Calculated properties

1. ZnNbVO₆ (Cm), -1% uniaxial strain along [100]: DFT (PBEsol) calculated smallest direct gap 2.310 eV
2. Sr₅Se₂S₂Te (Immm): DFT-LDA (remark: doubtful: it includes the strain energy of another functional's geometry) formation energy -2.20 eV/atom
3. Sc₂PdSb₃ (P4̄m2): hybrid DFT (HSE06) (remark: doubtful) density of states within about 0.2 eV of the Fermi level 0.419 states/eV per atom
4. MgSnO₂ (I4mm): RPA@r²SCAN (remark: doubtful: it includes the strain energy of another functional's geometry) formation energy -2.05 eV/atom